Calculated properties

[r2SCAN+rVV10] Sr2Nb5O9 (001) on NaBr (100): shortest interatomic distance across the interface = 2.72 Å, interface dipole (ID) = -1.07 eV
[r2SCAN+rVV10] TaC (100) on CaO (100) (remark: this method failed a lab check: work of separation): separation work = 0.801 J m⁻²